First-principles data

DFT-HSE06 predicts that Ti4W5 (space group I4/mmm, #139) has a mean density of states in a window of roughly ±0.2 eV centred on EF of 0.867 states/eV per atom. DFT-PBEsol gives Co3Si (space group P63/mmc) (+1% uniaxial strain along [0001]) an average volume per atom of 10.2 Å³ per atom.